crystal & space group & system & theory & result \\
\hline
K4Ag2AsBi & No. 38 & biaxially strained by +3% in the (001) plane & HSE06@PBE & calculated bandgap energy 1.51 eV \\
ordered Sn0.25Si0.75O2 & No. 5 & biaxially strained by +1.5% in the (001) plane & PBEsol & V/N 16.1 Å³ per atom \\
ordered HfSi1.5Ge2.5 & No. 119 & - & PBEsol & DOS at the Fermi level 0.300 states/eV per atom \\
Ga3InSe3S & No. 156 & 1.5 GPa & LDA & hole eff. mass (directional harmonic avg.) 0.148 mₑ \\